## Mg2NbIr (space group F-43m, #216), neutral vacant Ir site, 64-atom supercell, referenced to the pure elements
TM results
remark: doubtful: it includes the strain energy of another functional's geometry
energy of formation: 5.26 eV

## In2AlP2As (space group Cm, #8), neutral O interstitial, 36-atom supercell, referenced to the pure elements
DFT (PBEsol) results
energy of formation: -2.26 eV

## Sr2AgGa (space group P21/m), neutral Ga vacancy, 32-atom cell, from the pure elements
MACE-MPA-0 (machine-learned potential) results
energy of formation: 0.83 eV

## SrIn2N2 (space group P6_3/mmc, #194), neutral vacant In site, 40-atom supercell, referenced to the pure elements
hybrid DFT (HSE06) results
remark: doubtful: it includes the strain energy of another functional's geometry
energy of formation: 4.64 eV